Relaxed structures from a DFT study of Ge on In's site at the In core of the perfect 60° dislocation in InP (F-43m)

They can include metastable forms and reference structures, such as a clean host or a free molecule. Learned potentials proposed many of the starting structures, and made any amorphous part.

The defect in the dipole's cell (GeIn287P288, net moment 1 μB), relaxed in r2SCAN:
576
Lattice="19.6787 -20.5315 -0.9592 23.5939 20.5315 0.4259 0 0 16.707" pbc="T T T"
P 25.75 -0.468 -0.32
P 23.938 -3.842 -0.06
In 19.054 -2.971 -0.066
In 26.349 -2.981 -0.055
P 16.713 -3.878 0.04
P 21.715 -7.251 0.124
P 29.092 -7.174 0.136
In 24.12 -6.401 0.092
P 31.587 -3.555 0.083
P 21.508 -17.529 0.21
In 23.968 -16.652 0.203
P 24.134 -14.083 0.224
In 26.581 -13.249 0.23
P 26.642 -10.66 0.192
In 21.778 -9.81 0.2
In 29.076 -9.791 0.218
In 16.907 -6.416 0.207
In 31.518 -6.213 0.192
P 11.418 -0.627 0.238
In 16.803 -16.675 0.27
P 16.945 -14.123 0.337
In 19.341 -13.236 0.263
P 19.378 -10.68 0.261
In 14.619 -9.846 0.398
P 14.551 -7.317 0.409
In 34.212 -2.907 0.379
P 12.24 -10.713 0.537
In 12.061 -3.08 0.454
In 9.826 -6.612 0.643
P 42.125 -0.46 0.584
P 35.06 -0.449 0.637
In 37.512 0.43 0.605
P 7.41 -7.327 0.769
P 9.802 -4.125 0.802
P 37.998 2.955 0.769
In 5.354 -2.929 0.931
In 33.418 4.084 0.943
In 35.847 7.303 0.89
P 33.422 6.583 1.003
P 6.035 -0.443 1.14
In 1.308 0.47 1.106
In 31.015 10.689 1.113
In 8.569 0.389 1.164
Ge 31.478 0.909 1.186
P 9.21 2.903 1.194
P 31.046 3.206 1.178
In 28.654 7.361 1.211
P 28.617 9.884 1.224
In 11.793 3.61 1.279
P 11.771 6.259 1.256
P 26.306 6.431 1.321
In 14.186 7.212 1.323
P 14.206 9.829 1.257
P 21.484 9.816 1.346
In 16.643 10.674 1.325
In 23.881 10.697 1.316
P 16.723 13.259 1.322
P 23.949 13.253 1.347
In 26.343 14.157 1.301
P 16.856 2.958 1.447
In 26.451 3.887 1.37
P 19.114 6.391 1.387
In 21.517 7.254 1.379
In 19.169 14.095 1.364
P 19.395 16.659 1.427
P 26.541 16.706 1.393
In 21.854 17.55 1.435
P 14.923 -0.553 1.468
P 24.11 2.967 1.487
In 19.263 3.826 1.481
In 17.264 0.406 1.634
P 22.168 -0.457 1.733
P 29.504 -0.241 1.727
In 24.531 0.435 1.737
P 20.286 -3.845 2.042
In 22.668 -2.983 2.003
P 27.721 -3.731 2.066
In 15.501 -3.002 2.11
In 30.163 -2.785 2.096
P 25.396 -7.213 2.19
In 20.488 -6.397 2.206
In 27.819 -6.327 2.204
P 17.927 -17.567 2.349
In 20.349 -16.653 2.304
P 20.522 -14.094 2.345
In 22.94 -13.22 2.312
P 22.998 -10.651 2.289
P 30.275 -10.717 2.317
In 25.421 -9.794 2.272
P 18.11 -7.275 2.295
P 32.728 -7.156 2.301
In 15.788 -13.241 2.434
In 18.184 -9.822 2.353
In 35.2 -6.383 2.447
P 15.801 -10.701 2.474
In 13.362 -6.476 2.511
P 13.221 -3.956 2.521
P 35.379 -3.805 2.496
In 11.048 -9.906 2.642
In 37.895 -2.995 2.558
In 33.847 0.706 2.579
P 11.015 -7.399 2.713
P 38.55 -0.488 2.706
In 41.004 0.436 2.683
In 6.285 -6.436 2.876
In 8.773 -3.171 2.919
In 36.903 3.901 2.857
P 6.371 -3.902 3.001
P 34.495 3.136 2.998
P 36.992 6.431 2.96
In 32.249 7.38 3.121
P 2.44 -0.425 3.188
In 4.911 0.467 3.223
P 5.473 2.998 3.249
P 32.217 9.891 3.185
P 9.523 -0.729 3.284
In 7.985 3.802 3.277
In 29.897 4.04 3.292
P 8.101 6.388 3.281
P 29.863 6.555 3.282
In 10.566 7.192 3.331
In 27.442 10.735 3.323
In 13.002 10.75 3.33
In 13.558 0.261 3.432
P 13.137 2.844 3.39
P 15.45 6.373 3.428
In 25.11 7.285 3.414
P 17.861 9.812 3.419
P 25.066 9.835 3.399
In 20.281 10.668 3.435
P 20.362 13.234 3.449
P 27.479 13.271 3.378
In 22.779 14.115 3.443
P 27.617 3.039 3.491
In 15.553 3.784 3.504
P 22.732 6.401 3.473
In 17.873 7.235 3.466
P 23.006 16.672 3.514
In 25.428 17.592 3.494
P 20.518 2.97 3.588
In 22.897 3.847 3.561
P 18.544 -0.454 3.766
P 25.826 -0.437 3.833
In 20.917 0.427 3.784
In 28.156 0.556 3.774
P 23.949 -3.829 4.114
In 19.054 -2.971 4.11
In 26.359 -2.961 4.121
P 16.713 -3.878 4.216
P 21.719 -7.246 4.299
P 29.09 -7.174 4.31
In 24.125 -6.392 4.265
P 31.568 -3.551 4.255
P 21.509 -17.529 4.385
In 16.778 -16.68 4.437
In 23.968 -16.651 4.379
P 24.134 -14.083 4.399
In 19.336 -13.237 4.436
In 26.581 -13.249 4.404
P 19.378 -10.68 4.436
P 26.642 -10.66 4.367
In 21.778 -9.808 4.375
In 29.076 -9.791 4.389
In 16.908 -6.415 4.383
In 31.514 -6.209 4.36
P 11.419 -0.627 4.415
P 16.938 -14.126 4.511
In 14.622 -9.845 4.574
P 14.552 -7.316 4.585
In 12.062 -3.08 4.631
In 34.172 -2.859 4.561
P 12.243 -10.712 4.713
P 34.803 -0.335 4.727
In 37.341 0.447 4.739
In 9.827 -6.612 4.82
P 42.136 -0.467 4.754
P 7.411 -7.326 4.946
P 37.964 2.952 4.933
P 9.803 -4.124 4.979
In 5.354 -2.93 5.109
In 33.436 4.062 5.132
In 35.853 7.304 5.067
P 33.438 6.569 5.186
P 6.035 -0.443 5.317
In 8.569 0.388 5.34
In 1.314 0.47 5.28
P 31.085 3.197 5.342
In 31.016 10.69 5.291
P 9.21 2.903 5.37
P 11.771 6.259 5.432
In 28.656 7.366 5.379
P 14.206 9.83 5.433
P 28.617 9.887 5.4
In 11.793 3.61 5.455
P 26.308 6.436 5.504
In 14.186 7.213 5.498
P 21.486 9.815 5.524
In 16.643 10.675 5.501
In 23.883 10.695 5.494
P 16.725 13.259 5.495
P 23.95 13.252 5.525
In 19.171 14.094 5.54
In 26.344 14.153 5.482
P 14.924 -0.552 5.646
P 16.858 2.958 5.625
In 26.433 3.893 5.58
P 19.115 6.391 5.565
In 21.519 7.253 5.56
P 19.396 16.656 5.6
P 26.542 16.703 5.572
In 21.854 17.545 5.609
P 24.1 2.964 5.666
In 19.266 3.826 5.659
In 17.266 0.407 5.813
P 22.181 -0.455 5.899
P 29.314 -0.416 5.918
In 24.55 0.433 5.883
P 20.288 -3.843 6.218
P 27.683 -3.796 6.245
In 22.671 -2.982 6.178
In 15.502 -3.001 6.286
In 30.124 -2.89 6.293
In 31.386 0.878 6.302
In 25.411 -9.812 6.448
P 25.375 -7.237 6.367
In 20.491 -6.394 6.381
In 27.797 -6.373 6.384
P 17.914 -17.568 6.514
In 20.338 -16.656 6.474
P 20.515 -14.098 6.518
In 22.934 -13.228 6.487
P 22.989 -10.661 6.465
P 30.275 -10.715 6.491
In 18.189 -9.817 6.529
P 18.113 -7.27 6.471
P 32.727 -7.151 6.472
In 15.801 -13.23 6.612
In 35.198 -6.373 6.611
P 35.382 -3.79 6.644
P 15.807 -10.692 6.65
In 13.363 -6.476 6.688
P 13.222 -3.956 6.697
In 37.899 -2.984 6.726
In 11.05 -9.905 6.818
P 38.506 -0.466 6.807
In 40.975 0.437 6.822
P 11.016 -7.398 6.89
In 34.033 0.685 6.989
In 36.941 3.924 7.046
In 6.285 -6.438 7.054
In 8.774 -3.172 7.096
P 37.009 6.45 7.141
P 6.371 -3.904 7.178
P 34.551 3.164 7.196
In 32.258 7.377 7.293
P 2.441 -0.425 7.363
In 4.912 0.468 7.4
P 5.473 2.999 7.424
In 29.906 4.077 7.425
P 32.22 9.89 7.361
P 9.522 -0.73 7.46
In 7.985 3.802 7.453
P 8.101 6.388 7.457
P 29.861 6.58 7.46
In 10.566 7.193 7.506
In 27.447 10.725 7.507
In 13.002 10.754 7.504
In 13.557 0.26 7.608
P 13.136 2.844 7.566
P 15.449 6.372 7.603
In 17.872 7.235 7.643
In 25.114 7.287 7.598
P 17.86 9.812 7.594
P 25.067 9.836 7.579
In 20.28 10.668 7.612
P 20.362 13.234 7.626
P 27.481 13.264 7.558
In 22.778 14.115 7.62
P 27.643 3.016 7.664
In 15.553 3.784 7.68
In 22.898 3.842 7.747
P 22.737 6.398 7.652
P 23.005 16.672 7.691
In 25.426 17.592 7.669
P 20.519 2.969 7.768
P 18.554 -0.452 7.942
P 25.753 -0.471 8.023
In 20.931 0.427 7.957
In 28.065 0.5 7.969
P 23.936 -3.844 8.293
In 19.056 -2.97 8.286
In 26.347 -2.988 8.3
In 24.117 -6.404 8.444
P 16.714 -3.876 8.393
P 31.576 -3.565 8.442
P 26.64 -10.666 8.544
P 21.712 -7.252 8.477
P 29.089 -7.186 8.488
In 31.516 -6.222 8.541
P 21.503 -17.529 8.556
In 16.801 -16.676 8.619
In 23.964 -16.654 8.553
P 24.131 -14.086 8.574
In 26.579 -13.254 8.581
In 19.341 -13.236 8.614
P 19.377 -10.68 8.614
In 21.776 -9.812 8.552
In 29.076 -9.8 8.568
In 16.91 -6.414 8.56
P 11.418 -0.628 8.592
P 16.946 -14.122 8.689
In 34.205 -2.898 8.739
In 14.623 -9.843 8.751
P 14.553 -7.314 8.762
In 12.061 -3.081 8.808
P 12.244 -10.708 8.891
P 42.113 -0.455 8.907
In 37.487 0.438 8.942
In 9.826 -6.614 8.997
P 35.033 -0.43 8.997
P 7.411 -7.33 9.124
P 37.997 2.96 9.12
P 9.802 -4.126 9.156
In 35.855 7.308 9.245
In 5.354 -2.929 9.284
In 33.441 4.068 9.31
In 1.3 0.471 9.446
P 33.44 6.574 9.365
P 6.035 -0.443 9.493
In 8.569 0.389 9.517
P 9.209 2.903 9.546
P 31.079 3.207 9.495
In 31.017 10.685 9.468
In 11.793 3.611 9.631
P 11.77 6.259 9.608
In 28.665 7.345 9.578
P 14.205 9.831 9.607
P 28.621 9.871 9.585
P 19.114 6.391 9.741
P 26.313 6.424 9.683
In 14.185 7.213 9.674
In 21.517 7.253 9.734
P 21.484 9.815 9.7
In 16.641 10.678 9.673
In 23.881 10.697 9.672
P 16.721 13.265 9.664
P 23.949 13.253 9.702
In 19.168 14.1 9.712
In 26.343 14.156 9.656
P 26.541 16.705 9.747
P 14.925 -0.552 9.821
P 16.856 2.957 9.801
P 24.116 2.962 9.847
In 19.263 3.825 9.835
In 26.458 3.88 9.753
P 19.394 16.665 9.77
In 21.853 17.552 9.783
In 17.267 0.406 9.986
P 22.174 -0.458 10.088
P 29.318 -0.419 10.092
In 24.541 0.43 10.09
In 31.438 0.839 10.32
P 20.285 -3.845 10.396
P 27.68 -3.803 10.424
In 22.667 -2.985 10.357
P 25.373 -7.241 10.544
In 15.502 -3.002 10.463
In 30.119 -2.893 10.468
P 22.989 -10.662 10.642
In 25.411 -9.815 10.625
P 18.11 -7.271 10.649
In 20.489 -6.396 10.559
In 27.795 -6.379 10.56
P 17.931 -17.564 10.698
In 20.351 -16.654 10.654
P 20.52 -14.096 10.697
In 22.937 -13.228 10.665
P 30.274 -10.722 10.67
In 18.189 -9.818 10.707
P 32.727 -7.162 10.653
In 15.803 -13.231 10.789
P 15.806 -10.693 10.828
In 35.2 -6.394 10.794
P 35.389 -3.817 10.837
In 13.362 -6.476 10.865
P 13.222 -3.956 10.874
In 37.905 -2.996 10.908
In 11.049 -9.907 10.996
P 38.579 -0.49 11.022
In 41.026 0.437 11.019
P 11.015 -7.4 11.067
In 34.055 0.675 11.107
In 6.284 -6.436 11.228
In 36.94 3.924 11.22
In 8.773 -3.172 11.272
P 37.01 6.45 11.318
P 6.37 -3.902 11.354
P 34.553 3.155 11.371
P 2.433 -0.421 11.532
In 32.257 7.373 11.473
P 32.218 9.885 11.54
P 9.522 -0.73 11.637
In 4.907 0.468 11.573
P 5.47 2.998 11.599
In 7.983 3.8 11.629
In 29.943 4.009 11.645
P 8.099 6.385 11.634
P 13.135 2.844 11.743
P 29.878 6.528 11.651
In 10.565 7.188 11.684
In 13.001 10.745 11.682
In 27.442 10.732 11.677
P 27.479 13.269 11.733
In 13.557 0.26 11.784
P 15.448 6.373 11.78
P 22.733 6.398 11.827
In 17.871 7.237 11.817
In 25.111 7.283 11.771
P 17.858 9.814 11.768
P 25.066 9.834 11.754
In 20.278 10.671 11.786
P 20.359 13.237 11.799
In 22.776 14.119 11.794
In 25.426 17.595 11.845
P 20.518 2.969 11.943
P 27.654 3.007 11.85
In 15.552 3.784 11.857
In 22.898 3.844 11.918
P 23.004 16.677 11.864
P 18.545 -0.455 12.12
In 20.918 0.426 12.137
P 25.795 -0.46 12.212
In 28.126 0.503 12.176
P 23.937 -3.842 12.47
In 19.054 -2.972 12.464
In 26.348 -2.984 12.478
In 24.118 -6.403 12.621
P 16.712 -3.878 12.57
P 31.568 -3.575 12.618
P 21.511 -17.528 12.738
In 23.97 -16.653 12.732
P 26.64 -10.667 12.721
In 21.777 -9.811 12.73
In 29.075 -9.802 12.746
P 21.713 -7.251 12.654
P 29.088 -7.19 12.666
In 16.908 -6.416 12.737
In 31.514 -6.229 12.719
In 16.806 -16.674 12.797
P 24.134 -14.086 12.753
In 26.581 -13.254 12.759
In 19.343 -13.236 12.792
P 19.378 -10.68 12.791
P 11.418 -0.626 12.77
P 16.947 -14.121 12.867
In 14.621 -9.846 12.928
P 14.551 -7.317 12.939
In 34.189 -2.919 12.917
In 12.061 -3.079 12.984
P 12.242 -10.715 13.067
P 42.142 -0.463 13.103
P 35.029 -0.445 13.13
In 37.503 0.442 13.115
In 9.826 -6.612 13.173
P 7.41 -7.325 13.299
P 9.802 -4.124 13.332
P 37.998 2.964 13.296
In 35.851 7.3 13.421
In 5.353 -2.928 13.461
In 33.43 4.045 13.485
P 33.437 6.555 13.542
In 1.319 0.471 13.631
In 31.013 10.692 13.64
P 6.031 -0.441 13.668
In 8.567 0.388 13.693
P 9.207 2.903 13.724
P 31.114 3.09 13.727
In 28.656 7.356 13.732
In 11.791 3.61 13.809
P 11.769 6.258 13.787
P 14.205 9.828 13.787
P 28.617 9.88 13.752
In 23.88 10.699 13.845
P 16.725 13.253 13.846
In 26.342 14.158 13.832
In 26.452 3.877 13.928
P 19.112 6.393 13.917
P 26.309 6.423 13.854
In 14.184 7.211 13.852
In 21.516 7.255 13.91
P 21.482 9.817 13.875
In 16.642 10.67 13.853
P 23.947 13.256 13.877
In 19.17 14.093 13.892
P 26.539 16.707 13.924
P 14.923 -0.553 13.998
P 16.856 2.958 13.977
P 24.109 2.964 14.019
In 19.263 3.827 14.01
P 19.401 16.656 13.951
In 21.858 17.549 13.962
In 17.264 0.406 14.165
P 22.17 -0.458 14.26
P 29.367 -0.41 14.308
In 24.535 0.432 14.253
In 22.668 -2.985 14.534
P 20.285 -3.845 14.573
P 27.681 -3.801 14.6
In 15.502 -3.002 14.64
In 30.122 -2.889 14.648
P 25.374 -7.24 14.721
In 20.49 -6.396 14.737
In 27.795 -6.376 14.736
In 20.351 -16.655 14.833
In 22.937 -13.227 14.842
P 22.989 -10.662 14.82
P 30.274 -10.718 14.85
In 25.411 -9.814 14.802
P 18.111 -7.271 14.826
P 32.727 -7.158 14.834
P 17.93 -17.565 14.877
P 20.519 -14.097 14.875
In 18.189 -9.818 14.884
In 31.442 0.825 14.937
In 15.804 -13.23 14.966
P 15.806 -10.693 15.005
In 13.362 -6.476 15.041
In 35.203 -6.397 14.972
P 35.396 -3.82 15.008
P 13.222 -3.956 15.051
In 37.91 -2.995 15.083
In 11.049 -9.905 15.171
P 11.016 -7.398 15.243
P 38.576 -0.489 15.203
In 41.024 0.436 15.196
In 34.215 0.665 15.27
In 6.283 -6.436 15.406
In 8.773 -3.172 15.449
In 36.951 3.927 15.403
P 6.37 -3.902 15.531
P 37.01 6.451 15.496
P 34.557 3.162 15.552
In 32.248 7.386 15.633
P 2.438 -0.422 15.721
P 32.217 9.896 15.712
P 9.521 -0.729 15.814
In 4.91 0.468 15.755
P 5.473 2.999 15.78
In 7.985 3.801 15.808
In 29.923 4.067 15.76
P 8.1 6.388 15.813
P 29.86 6.571 15.814
P 13.135 2.844 15.92
In 10.566 7.191 15.863
In 25.11 7.288 15.942
P 17.859 9.812 15.949
P 25.065 9.837 15.927
In 13.002 10.748 15.861
In 27.443 10.73 15.852
P 27.479 13.268 15.908
In 13.556 0.26 15.961
P 27.656 3.002 16.012
In 15.552 3.784 16.034
P 15.449 6.372 15.957
P 22.733 6.399 16.002
In 17.872 7.236 15.996
In 20.279 10.669 15.965
P 20.36 13.235 15.98
In 22.777 14.118 15.974
P 23.003 16.675 16.046
In 25.426 17.595 16.024
P 20.516 2.97 16.119
In 22.895 3.844 16.093
P 18.548 -0.454 16.296
In 20.922 0.427 16.314
In 28.072 0.475 16.337
